formula & space group & case & theory & remark & result \\
\hline
IrLaSbO & P4/nmm & (100) face, thickness t = 6.3 Å & PBEsol & - & computed energy band gap 0.00 eV \\
NbLiO$_{2}$ & R3m & (11$\bar{2}$0) face, thickness t = 7.2 Å & PBEsol & - & EA 2.88 eV \\
MoTi$_{2}$C$_{3}$ & Pnma & (001) face, thickness t = 4.6 Å & LDA & doubtful: it includes the strain energy of another functional's geometry & E$_{surf}$ 3.98 J/m^2 \\
In$_{2}$Sc$_{3}$Mg & P4/mmm & - & PBEsol & - & ΔE$_{f}$ -0.36 eV/atom \\
Ga2Al3N4P & I-4m2 & Si substituting for N (next to 4 Al), 1 in 20 & SevenNet-l3i5 (machine-learned potential) & - & substitution energy E$_{sub}$ 6.88 eV \\
BiPdTi$_{6}$ & Pm$\bar{3}$ & Pb$_{Bi}$, 1 out of 4 & LDA & - & density of states within about 0.4 eV of the Fermi energy 1.197 states/eV per atom \\
ScRuNiSi2 & I-4m2 & - & PBEsol & - & density of states within about 0.4 eV of the Fermi energy 0.475 states/eV per atom \\
Cd$_{3}$S$_{2}$Te & P6$_{3}$mc & - & Stillinger-Weber (force field) & - & volume per atom 27.6 A^3/atom \\